Computed values

orthorhombic CrGe2S3 in #71 (-1.2% uniaxial strain along [001]) was studied in PBEsol, where its N(E) within ~0.2 eV of E_F equals 0.261 states/eV per atom, its spin polarisation in the vicinity of the Fermi level equals 99.67 %, its maximum local spin moment equals 3.504 μ_B, its energy relative to the unstrained structure equals 0.717 meV atom⁻¹ and its longitudinal stress in uniaxial tension (+) or compression (−) equals -0.970 GPa.

orthorhombic intermetallic VMnNi6 in #25 (+3% shear strain between [010] and [100]) was studied in PBEsol, where its N(E) within ~0.2 eV of E_F equals 0.857 states/eV per atom, its spin polarisation in the vicinity of the Fermi level equals 6.73 %, its maximum local spin moment equals 2.861 μ_B, its energy relative to the unstrained structure equals 2.137 meV atom⁻¹ and its σ_shear equals 2.111 GPa.

Within LDA, tetragonal intermetallic PtCd2Zn in #123 is found to have a N(E) within ~0.2 eV of E_F of 0.336 states/eV per atom and an average Fermi velocity of 9.715 10⁵ m/s.

Within PBE, cubic intermetallic LiAgZn2 in #225 is found to have a N(E) within ~0.2 eV of E_F of 0.256 states/eV per atom and an average Fermi velocity of 12.59 10⁵ m/s.

Within LDA, hexagonal ZrRuSi (zirconium ruthenium silicide) in #189 is found to have a N(E) within ~0.2 eV of E_F of 0.442 states/eV per atom.

O1-CoO2 was studied in rev-vdW-DF2, where its N(E) within ~0.2 eV of E_F equals 0.894 states/eV per atom, its average Fermi velocity equals 1.627 10⁵ m/s, its spin polarisation in the vicinity of the Fermi level equals -42.19 % and its maximum local spin moment equals 0.494 μ_B.

Within PBE, an ultrathin sheet of Ge is found to have a N(E) within ~0.2 eV of E_F of 0.135 states/eV per atom.

Within r²SCAN, monoclinic RuPt5Ge2Si in #6 (+2% biaxial strain in the (100) plane, other dimensions held) is found to have a N(E) within ~0.2 eV of E_F of 0.481 states/eV per atom.

rhombohedral intermetallic PdNi in #166 (-1% biaxial strain in the (0001) plane) was studied in PBEsol, where its N(E) within ~0.2 eV of E_F equals 1.573 states/eV per atom, its average Fermi velocity equals 2.984 10⁵ m/s, its spin polarisation in the vicinity of the Fermi level equals -75.55 %, its maximum local spin moment equals 0.839 μ_B, its energy relative to the unstrained structure equals 3.429 meV atom⁻¹ and its average in-plane stress (σ_xx + σ_yy)/2 (tensile > 0) equals -4.123 GPa.

Within PBEsol, cubic intermetallic ZrCuHg2 in #216 (+3% biaxial strain in the (001) plane) is found to have a N(E) within ~0.2 eV of E_F of 0.412 states/eV per atom, an average Fermi velocity of 5.484 10⁵ m/s and an energy relative to the unstrained structure of 6.201 meV atom⁻¹.

rhombohedral LiOsO3 (lithium osmium oxide) in #167 was studied in LAK, where its N(E) within ~0.2 eV of E_F equals 0.530 states/eV per atom.

Within AM05, orthorhombic Sb2V2P3Cl3 in #25 (at 1.5 GPa) is found to have a N(E) within ~0.2 eV of E_F of 0.741 states/eV per atom, a spin polarisation in the vicinity of the Fermi level of 31.21 % and a maximum local spin moment of 1.692 μ_B.